crystal & symmetry & functional & hole effective mass along the b axis [m0] & hole effective mass m$_h$* at 6° from [001] [m0] & m* of holes at 6° from the normal to (100) [m0] \\
\hline
Br$_{12}$Cu$_5$Li & #12 & r2SCAN+rVV10 & 1.4 & 4.1 & 41 \\